Simulation summary

At the G₀W₀@HSE06 level, CuFe(BO₃)₂ [No. 148] (start: HSE06) shows a QP energy gap E_g from HSE06-based G0W0 of 2.57 eV, a smallest same-spin direct gap from G0W0 on top of HSE06 of 2.72 eV, a spin splitting of the conduction band edge (HSE06+G0W0) of 1.74 eV and a splitting between majority- and minority-spin valence band edges in HSE06-based G0W0 of 0.28 eV.